First-principles data

Compound, Space group, Functional, Result
CsRbAg6Te2S2, No. 8, HSE06, density 4.526 g/cm^3; average distance from each atom to its closest neighbor 2.668 Å; lattice parameter along the a axis 17.24 Å; unit-cell parameter b 6.052 Å; cell parameter along the c axis 10.48 Å; conventional-cell β 127.3 degrees
Cd4ZnHgSe5Te, No. 8, HSE06, density 5.897 g/cm^3; average distance from each atom to its closest neighbor 2.618 Å; lattice parameter along the a axis 16.11 Å; unit-cell parameter b 4.338 Å; cell parameter along the c axis 10.36 Å; conventional-cell β 105.6 degrees
Sc5PBiAs3, Imm2, r2SCAN, density 5.324 g/cm^3; average distance from each atom to its closest neighbor 2.715 Å; lattice parameter along the a axis 3.890 Å; unit-cell parameter b 5.594 Å; cell parameter along the c axis 19.76 Å; mean nearest-neighbour (NN) distance of bismuth for a coordination number of 6 2.904 Å
MgZn5STe5, No. 6, HSE06, density 5.051 g/cm^3; average distance from each atom to its closest neighbor 2.570 Å; lattice parameter along the a axis 7.453 Å; unit-cell parameter b 4.290 Å; cell parameter along the c axis 10.50 Å; conventional-cell β 90.27 degrees
Mg4Zr4Pd3Pt5, No. 8, r2SCAN, density 10.22 g/cm^3; average distance from each atom to its closest neighbor 2.690 Å; lattice parameter along the a axis 18.85 Å; unit-cell parameter b 4.370 Å; cell parameter along the c axis 7.567 Å; conventional-cell β 113.7 degrees
Cu21SiGe2, No. 71, r2SCAN, density 8.882 g/cm^3; average distance from each atom to its closest neighbor 2.531 Å; lattice parameter along the a axis 5.099 Å; unit-cell parameter b 7.228 Å; cell parameter along the c axis 15.29 Å; mean nearest-neighbour (NN) distance of silicon for a coordination number of 12 2.524 Å
BaScCuTe2Se, Cmc21, r2SCAN, density 5.694 g/cm^3; average distance from each atom to its closest neighbor 2.694 Å; lattice parameter along the a axis 4.227 Å; unit-cell parameter b 14.59 Å; cell parameter along the c axis 10.97 Å; nearest-neighbor distance averaged over Te atoms 2.622 Å
Tl2CSe3, C2/c, r2SCAN, density 6.471 g/cm^3; average distance from each atom to its closest neighbor 2.309 Å; lattice parameter along the a axis 11.32 Å; unit-cell parameter b 6.927 Å; cell parameter along the c axis 9.679 Å; conventional-cell β 117.2 degrees